MnRh$_{2}$Al$_{4}$ (R$\bar{3}$m, No. 166) was studied in r2SCAN meta-GGA, where its modulus of elasticity in shear equals 80 GPa and its elastic modulus (E) equals 203 GPa.